First-principles data

| Formula | Symmetry | Case | Method | Remark | Result |
|---|---|---|---|---|---|
| 2H-MoS₂ | - | N–Re complex (N_S–Re_Mo), 2H polytype, at the measured lattice, charge 0, Cs symmetry, local vibrational mode: the highest of 4 | DFT (r2SCAN) | - | isotope shift of the harmonic wavenumber (¹⁵N in place of ¹⁴N at the defect's N) -17.5 cm-1 |
| GaN | - | S–vacancy complex (S_N–V_Ga), charge -1, C1 but nearly Cs symmetry, local vibrational mode: the 2nd highest of 4, in a phonon gap | DFT (r2SCAN) | its lab check passed, but had no case like this | isotope shift of the harmonic wavenumber (³⁴S in place of ³²S at the defect's S) -5.1 cm-1 |
| α-Al₂O₃ | - | C–C complex (C_O–C_O), charge +1, C1 symmetry, local vibrational mode: the only one, mainly a stretch of C-C | DFT (r2SCAN) | its lab check passed, but had no case like this | isotope shift of the harmonic wavenumber (¹³C in place of ¹²C at both of the defect's C) -60.1 cm-1 |
| 4H-SiC | - | defect pair of a C antisite on the Si site and vanadium incorporated on the Si sublattice, 4H polytype, charge 0, C1 symmetry, local vibrational mode: the 2nd highest of 6, in a phonon gap | DFT (r2SCAN) | its lab check passed, but had no case like this | isotope shift of the harmonic wavenumber (¹³C in place of ¹²C at the defect's C) -3.1 cm-1; isotope shift of the harmonic wavenumber (¹³C in place of ¹²C at a C 1.68 Å from the defect's C) -7.6 cm-1 |
| CdTe | - | P–H complex (P_Te–Hᵢ), charge 0, C3v symmetry, local vibrational mode: the highest of 4, mainly a stretch of P-H | DFT (r2SCAN) | the structure may be metastable in r2SCAN | isotope shift of the harmonic wavenumber (D in place of the defect's H) -644.7 cm-1; harmonic H/D wavenumber ratio (D in place of the defect's H) 1.393 |
| bixbyite In2O3 | Ia-3 | Mo on In's site next to N on O's site, charge +2, C1 symmetry, local vibrational mode: the highest of 4 found about its light atoms, mainly a stretch of Mo-N | DFT (r2SCAN) | its lab check passed, but had no case like this | isotope shift of the harmonic wavenumber (¹⁵N in place of ¹⁴N at the defect's N) -25.9 cm-1 |
| β-Si₃N₄ | - | Mg–Si complex (Mg_Si–Si_N), charge -1, C1 symmetry, local vibrational mode: the highest of 6, mostly of atoms other than the defect's Mg | DFT (r2SCAN) | the structure may be metastable in r2SCAN | isotope shift of the harmonic wavenumber (¹⁵N in place of ¹⁴N at an N 1.94 Å from the defect's Mg) -27.5 cm-1 |
| HfO₂ | Pca2₁ | Si–Y complex (Si_Hf–Y_Hf), charge -1, C1 symmetry, local vibrational mode: the 2nd highest of 3 | DFT (r2SCAN) | its lab check passed, but had no case like this; may lie within the host's longitudinal optical band | isotope shift of the harmonic wavenumber (³⁰Si in place of ²⁸Si at the defect's Si) -5.5 cm-1 |
| hexagonal La2O3 | P-3m1 | interstitial O next to interstitial O, charge -2, at a 6-fold site of O, C1 symmetry, local vibrational mode: the 6th highest of 6, mostly of atoms other than the defect's O and O | DFT (r2SCAN) | its lab check passed, but had no case like this; may lie within the host's longitudinal optical band | isotope shift of the harmonic wavenumber (¹⁸O in place of ¹⁶O at both of the defect's O) -1.4 cm-1 |
| alpha-quartz GeO2 | P3121 | vacancy of Ge next to interstitial H, charge -1, C1 symmetry, local vibrational mode: the 5th highest of 5, mostly of atoms other than the defect's H and O, in a phonon gap | DFT (r2SCAN) | its lab check passed, but had no case like this | isotope shift of the harmonic wavenumber (¹⁸O in place of ¹⁶O at the defect's O) -0.7 cm-1 |
| C | Fd-3m | Sn on C's site next to interstitial C, charge +1, Cs symmetry, local vibrational mode: the 2nd highest of 4 found about its light atoms | DFT (r2SCAN) | the defect has a further local mode, which wasn't calculated | isotope shift of the harmonic wavenumber (¹³C in place of ¹²C at the defect's C) -32.8 cm-1 |
| diamond-cubic Ge | Fd-3m | C on Ge's site next to interstitial H, at the measured lattice, charge 0, C3v symmetry, local vibrational mode: the 2nd highest of 4, a bend or wag of H across its bond to C, 2-fold degenerate | DFT (r2SCAN) | - | isotope shift of the harmonic wavenumber (D in place of the defect's H) -237.3 cm-1; harmonic H/D wavenumber ratio (D in place of the defect's H) 1.338; isotope shift of the harmonic wavenumber (¹³C in place of ¹²C at the defect's C) -2.5 cm-1 |
| HfZrO4 | Pc | Al on Hf's site next to C on O's site, polar orthorhombic phase, Hf and Zr in alternate (001) planes, charge 0, at a 3-fold site of O, C1 symmetry, local vibrational mode: the 2nd highest of 2 | DFT (r2SCAN) | its lab check passed, but had no case like this; may lie within the host's longitudinal optical band | isotope shift of the harmonic wavenumber (¹³C in place of ¹²C at the defect's C) -6.6 cm-1 |
| C-type Y₂O₃ | - | Si–H complex (Si_Y–Hᵢ), charge 0, C3 symmetry, local vibrational mode: the 2nd highest of 4, a bend or wag of H across its bond to Si, 2-fold degenerate | DFT (r2SCAN) | the structure may be metastable in r2SCAN | isotope shift of the harmonic wavenumber (D in place of the defect's H) -244.8 cm-1; harmonic H/D wavenumber ratio (D in place of the defect's H) 1.363 |
| monoclinic ZrO₂ | - | N–Y complex (N_O–Y_Zr), charge +1, at a 3-fold site of O, C1 symmetry, local vibrational mode: the only one, mainly a stretch of O-N | DFT (r2SCAN) | its lab check passed, but had no case like this | isotope shift of the harmonic wavenumber (¹⁵N in place of ¹⁴N at the defect's N) -17.9 cm-1; isotope shift of the harmonic wavenumber (¹⁸O in place of ¹⁶O at an O 1.39 Å from the defect's N) -24.6 cm-1 |
| wurtzite AlN | P63mc | Ge on Al's site next to interstitial H, charge 0, Cs symmetry, local vibrational mode: the 2nd highest of 3 | DFT (r2SCAN) | - | isotope shift of the harmonic wavenumber (D in place of the defect's H) -449.9 cm-1; harmonic H/D wavenumber ratio (D in place of the defect's H) 1.386 |
| zinc-blende GaAs | F-43m | Li on Ga's site, charge -2, Td symmetry, local vibrational mode: the only one, 3-fold degenerate | DFT (r2SCAN) | - | isotope shift of the harmonic wavenumber (⁶Li in place of ⁷Li at the defect's Li) 33.6 cm-1 |
| MgO | Fm-3m | B on Mg's site next to B on Mg's site, charge -1, C2v symmetry, local vibrational mode: the 3rd highest of 5, shared by the defect's B and B | DFT (r2SCAN) | its lab check passed, but had no case like this | isotope shift of the harmonic wavenumber (¹⁰B in place of ¹¹B at both of the defect's B) 25.6 cm-1 |
| zinc-blende InP | F-43m | Mg on In's site next to P on In's site, charge 0, C1 symmetry, local vibrational mode: the 9th highest of 12 found about its light atoms, in a phonon gap | DFT (r2SCAN) | its lab check passed, but had no case like this; further local modes may be missing | isotope shift of the harmonic wavenumber (²⁶Mg in place of ²⁴Mg at the defect's Mg) -2.2 cm-1 |
| BN | F-43m | Be on B's site next to interstitial H, charge 0, Cs symmetry, local vibrational mode: the 2nd highest of 2, a bend or wag of H across its bond to N | DFT (r2SCAN) | - | isotope shift of the harmonic wavenumber (D in place of the defect's H) -397.8 cm-1; harmonic H/D wavenumber ratio (D in place of the defect's H) 1.297; isotope shift of the harmonic wavenumber (¹⁵N in place of ¹⁴N at an N 1.02 Å from the defect's H) -3.4 cm-1 |
| GaP | - | vacancy–H complex (V_P–Hᵢ), charge 0, C2v symmetry, local vibrational mode: the 3rd highest of 3, a bend or wag of H across its bonds to Ga and Ga | DFT (r2SCAN) | the cell may be too small; may depend on the cell's size and k-points | isotope shift of the harmonic wavenumber (D in place of the defect's H) -202.2 cm-1; harmonic H/D wavenumber ratio (D in place of the defect's H) 1.396 |
| zircon-type HfSiO₄ | - | F–Ti complex (F_O–Ti_Hf), charge 0, Cs symmetry, local vibrational mode: the only one, mainly a stretch of Si-F, in a phonon gap | DFT (r2SCAN) | its lab check passed, but had no case like this | isotope shift of the harmonic wavenumber (³⁰Si in place of ²⁸Si at a Si 1.65 Å from the defect's F) -9.0 cm-1 |
| ZnSe | - | vacancy–H complex (V_Zn–Hᵢ), charge -1, C3v symmetry, local vibrational mode: the 2nd highest of 2, a bend or wag of H across its bond to Se, 2-fold degenerate | DFT (r2SCAN) | - | isotope shift of the harmonic wavenumber (D in place of the defect's H) -135.5 cm-1; harmonic H/D wavenumber ratio (D in place of the defect's H) 1.385 |
| tungstenite (WS₂) | P6₃/mmc | N incorporated on the S sublattice (N_S), 2H polytype, at the measured lattice, charge 0, C3v symmetry, local vibrational mode: the highest of 3 | DFT (r2SCAN) | - | isotope shift of the harmonic wavenumber (¹⁵N in place of ¹⁴N at the defect's N) -18.8 cm-1 |
| rhombohedral perovskite AlLaO₃ | - | H interstitial (Hᵢ), charge -1, Ci symmetry, local vibrational mode: the 2nd highest of 3 | DFT (r2SCAN) | - | isotope shift of the harmonic wavenumber (D in place of the defect's H) -295.9 cm-1; harmonic H/D wavenumber ratio (D in place of the defect's H) 1.359 |
| zinc blende SiGe | - | B–Sb complex (B_Si–Sb_Si), an ordered alloy, charge 0, Cs symmetry, local vibrational mode: the 3rd highest of 3 | DFT (r2SCAN) | - | isotope shift of the harmonic wavenumber (¹⁰B in place of ¹¹B at the defect's B) 24.4 cm-1 |
| fluorite CaF₂ | - | Na–H complex (Na_Ca–Hᵢ), charge 0, C2v symmetry, local vibrational mode: the highest of 4, an asymmetric F-H-F stretch | DFT (r2SCAN) | - | isotope shift of the harmonic wavenumber (D in place of the defect's H) -444.4 cm-1; harmonic H/D wavenumber ratio (D in place of the defect's H) 1.386 |
| rutile TiO₂ | - | Mg–H complex (Mg_Ti–Hᵢ), charge -1, C1 symmetry, local vibrational mode: the 2nd highest of 2, a bend or wag of H across its bond to O | DFT (r2SCAN) | the perfect host has unstable modes in r2SCAN | isotope shift of the harmonic wavenumber (¹⁸O in place of ¹⁶O at an O 0.97 Å from the defect's H) -1.8 cm-1 |